Computed values

DFT-HSE06 gives oxygen vacancy in amorphous InGaZnO4 (cooling rate 270 K/ps) (average of 3 sites, O surrounded by 1 In + 2 Ga) (remark: a learned potential made the glass; not checked against measurements) a lowest single-hop barrier, charge +2, vacancy moving of 0.88 eV.

DFT-HSE06 gives hydrogen interstitial defect in amorphous In-Si-Zn oxide of metal composition In:Si:Zn = 3:1:2 (2-In environment, 3-site mean) (remark: a learned potential made the glass; not checked against measurements; in r2SCAN it would probably ionise first at some sites; a larger cell would probably lower r2SCAN's barrier at some sites) a lowest activation energy for one-step transfer of H from metal to oxygen forming OH, charge -1 of 0.96 eV.